First-principles data

| compound | symmetry | theory | result |
|---|---|---|---|
| Ta2NiRh2 | Cmc2_1, orthorhombic | r2SCAN meta-GGA | Bader volume averaged over Ta sites 13.2 Å3; Bader volume averaged over Ni sites 12.8 Å3; Bader volume averaged over Rh sites 17.9 Å3 |
| CaEuTe2 | R-3m, rhombohedral | r2SCAN+rVV10 | interband part of Im ε(ω) at a photon energy of 3 eV 3.9; interband part of Im ε(ω) at a photon energy of 5 eV 7.8 |
| Ca3Ga8Al3 | Immm, orthorhombic | r2SCAN meta-GGA | width of the hyperbolic frequency range 0.00 eV; absorptive part ε2 of the interband dielectric function averaged from 800 to 2500 nm 43 |
| La8P3SeS4 | R-3m, rhombohedral | r2SCAN+rVV10 | barycentre of the filled part of the Se 4p band referenced to the Fermi energy -4.23 eV; S 3p orbital occupancy per atom 4.6; barycentre of the filled part of the S 3p band referenced to the Fermi energy -4.47 eV |
| NbV6Sn6 | P6/mmm, hexagonal | r2SCAN meta-GGA | V NQCC (absolute value) 7.82 MHz; highest zero-field quadrupole resonance frequency of the V nuclei 1.60 MHz |
| C6H8N4O6S2 | C2/c, monoclinic | HSE06 hybrid DFT | computed energy band gap 4.82 eV |
| ZrTaGa | Ima2, orthorhombic | r2SCAN meta-GGA | Ga 4p orbital occupancy per atom 2.5; barycentre of the filled part of the Ga 4p band referenced to the Fermi energy -2.64 eV |
| ZrRhCuIn | F-43m, cubic | r2SCAN meta-GGA | heat of formation -0.52 eV/atom |